Calculated properties

DFT (r2SCAN) predicts that YMoGe (space group Pnma) has a principal EFG component Vzz at the Ge site of -1.42 ×10²¹ V/m², a ηQ(Ge) of 0.79, an abs(CQ) for Ge of 6.74 MHz and a max. NQR freq. (Ge) of 1.06 MHz.

DFT (r2SCAN) gives K4CePu3O12 (space group P-1) a m*h (2° off [110]) of 3.1 mₑ, a m*h (2° off [1−10]) of 5.2 mₑ and an effective mass of holes along c* of 7.5 mₑ.

DFT (r2SCAN) gives LaIr4Ge6 (space group I-42m) an unscreened free-electron (Drude) plasma energy of 2.85 eV, a minimum Drude plasma frequency over polarization directions of 0.59 eV, a lowest plasmon energy of 17.44 eV, a solar absorptance αs (opaque) of 55 %, a visible transmittance T_vis at a film thickness of 10 nm of 25 % and a hyperbolic bandwidth of 0.02 eV.

DFT (r2SCAN) predicts that TiTe (space group I41md) has a principal EFG component Vzz at the Ti site of 0.66 ×10²¹ V/m², a ηQ(Ti) of 0.46, an abs(CQ) for Ti of 3.97 MHz, a max. NQR freq. (Ti) of 0.833 MHz, a principal EFG component Vzz at the Te site of -2.03 ×10²¹ V/m² and a ηQ(Te) of 0.41.

DFT (r2SCAN) gives Ba3ZnPtO6 (space group R-3c) an average partial charge on barium by Bader partitioning of 1.55 e, an average partial charge on zinc by Bader partitioning of 1.26 e, an average partial charge on platinum by Bader partitioning of 1.45 e and an average partial charge on oxygen by Bader partitioning of -1.23 e.

DFT (r2SCAN) predicts that shandite-type Ni3Pb2Se2 (space group R-3m) has a spectral reflectance R(λ) at 450 nm of 50 %, a spectral reflectance R(λ) at 550 nm of 50 %, a spectral reflectance R(λ) at 633 nm of 48 % and a spectral reflectance R(λ) at 650 nm of 48 %.

DFT (r2SCAN) gives TiCoSi (space group P21/m) a maximum ρλ over the transport axes of 87.7 ×10⁻¹⁶ Ω m² and a current spin polarisation P of 9 %.

DFT (r2SCAN) gives SrLa3Ni (space group Pm-3m) a N_4d(EF) of Sr in states/(eV·Sr atom) of 0.86, a N_5d(EF) of La in states/(eV·La atom) of 1.65, a N_4f(EF) of La in states/(eV·La atom) of 0.14 and a N_3d(EF) of Ni in states/(eV·Ni atom) of 0.40.